Calculated properties

An O atom (bonded to 1 Ga and 3 Zn at 1.82 to 2.35 Å) in InGaZnO<sub>4</sub> (amorphous, quench rate = 270 K/ps) (quenched, defect-free, sample ID 5) was studied in LAK on r2SCAN geometries (remark: such values missed their lab check; a learned potential made the glass), where its quadrupole coupling C_Q of ¹⁷O equals 3.13 MHz.